Calculated properties

According to DFT-HSE06, a substitutional Al impurity at the Y site adjacent to a substitutional Al impurity at the Y site in cubic Y₂O₃ (Ia3̄) (charge -1, spin 1/2, on the Y site with 6 O at a mean 2.28 Å and the Y site with 6 O at a mean 2.28 Å, about C1 symmetry, nucleus: Y with 6 O at 2.27 to 2.35 Å, 3.8 Å from the atom with the most spin) (remark: hardly checked against measurements for such a metal; the orbital term is left out, and may be large; the isotropic part lacks core polarization) has a principal ⁸⁹Y hyperfine value (smallest in size) of -20.3 MHz, a principal ⁸⁹Y hyperfine value (middle in size) of -20.3 MHz and a principal ⁸⁹Y hyperfine value (largest in size) of -23.6 MHz. According to DFT-HSE06, a substitutional Y impurity at the Al site adjacent to a substitutional Y impurity at the Al site in corundum (Al₂O₃) (charge +1, spin 1/2, about C1 symmetry, nucleus: Y with 9 O at 2.03 to 2.88 Å, part of the defect, 2.51 Å from the atom with the most spin) (remark: the isotropic part lacks core polarization) has a principal ⁸⁹Y hyperfine value (smallest in size) of 5.61 MHz, a principal ⁸⁹Y hyperfine value (middle in size) of 8.30 MHz and a principal ⁸⁹Y hyperfine value (largest in size) of 8.49 MHz. According to DFT-HSE06, a substitutional Y impurity at the Zr site adjacent to a substitutional Nb impurity at the Zr site in monoclinic ZrO₂ (charge -1, spin 1/2, about C1 symmetry, nucleus: Y with 7 O at 2.18 to 2.37 Å, part of the defect, 3.33 Å from the atom with the most spin) (remark: hardly checked against measurements for such a metal; the isotropic part lacks core polarization) has a principal ⁸⁹Y hyperfine value (smallest in size) of -1.37 MHz, a principal ⁸⁹Y hyperfine value (middle in size) of -1.48 MHz and a principal ⁸⁹Y hyperfine value (largest in size) of -1.94 MHz. According to DFT-HSE06, Mg on Al's site next to Y on Al's site in wurtzite AlN (P63mc) (charge 0, spin 1/2, about Cs symmetry, nucleus: Y with 5 N at 2.14 to 2.81 Å, part of the defect, 2.17 Å from the atom with the most spin) (remark: the isotropic part lacks core polarization) has a principal ⁸⁹Y hyperfine value (smallest in size) of -9.79 MHz, a principal ⁸⁹Y hyperfine value (middle in size) of -10.8 MHz and a principal ⁸⁹Y hyperfine value (largest in size) of -50.0 MHz.